Computed values

bare Cu(111) surface, (cyclopentadienyl)tris(dimethylamido)hafnium adsorbed on a full inhibitor layer of trichloro(propyl)silane (bound by Si(nPr)Cl3 → SiC3H7Cl2* + Cl*; 2.0 per nm²), less one molecule per cell,, 1.48 nm² cell by r2SCAN+rVV10 (remark: the inhibitors move aside, over an unknown barrier) → shortest distance from the molecule's C to the surface's Cu 2.46 Å, height of the precursor's Hf above the undisturbed layer's top heavy atom 0.6 Å, net Bader charge of the adsorbed molecule 0.17 e